Ba4CaBi2O2 (P4/mmm) by MS1 -> energy of mixing from Ba5Bi2O2 and Ca5Bi2O2 in the P4/mmm structure -12.84 meV/atom